Within GGA-PBEsol, LaGdGa$_{2}$Al$_{6}$ (Amm2, orthorhombic) is found to have a ΔE$_{f}$ of -0.4 eV per atom.

Within LDA+SOC, CsRbThBaS$_{4}$ (P2/m, monoclinic) (remark: doubtful: it includes the strain energy of another functional's geometry) is found to have a ΔE$_{f}$ of -1.9 eV per atom.

ordered HgS$_{0.625}$Te$_{0.375}$ (P3m1, trigonal) was studied in PET-MAD-S 1.6 (machine-learned potential), where its ΔE$_{f}$ equals -0.2 eV per atom.

Within HSE, Ti$_{3}$VC$_{2}$As$_{2}$ (P3m1, trigonal) (remark: doubtful: it includes the strain energy of another functional's geometry) is found to have a ΔE$_{f}$ of -1.0 eV per atom.

Within r2SCAN+rVV10, CaRhNiGa$_{2}$ (I$\bar{4}$m2, tetragonal) is found to have a ΔE$_{f}$ of -0.6 eV per atom.

Within RPA@r2SCAN, KNO2 (Cm) is found to have a ΔE$_{f}$ of -1.0 eV per atom. Experiment gives it a formation enthalpy of -370.2 kJ/mol (monoclinic, 298 K).

Within HSE, SrZnSb (C2/m, monoclinic) is found to have a ΔE$_{f}$ of -0.7 eV per atom.

TaAu (P4/nmm, tetragonal) was studied in GGA-PBEsol, where its ΔE$_{f}$ equals -0.1 eV per atom.

NaScCdF$_{6}$ (P3, trigonal) was studied in RPA@r2SCAN, where its ΔE$_{f}$ equals -3.3 eV per atom.

Within GGA-PBEsol, Ra$_{3}$SrO$_{4}$ (Cmmm, orthorhombic) is found to have a ΔE$_{f}$ of -2.4 eV per atom.

Within r2SCAN+rVV10, TiNbGe (I4/mmm, tetragonal) is found to have a ΔE$_{f}$ of -0.6 eV per atom.

RbKBaSnI$_{6}$ (R3, rhombohedral) was studied in GGA-PBEsol, where its ΔE$_{f}$ equals -1.4 eV per atom.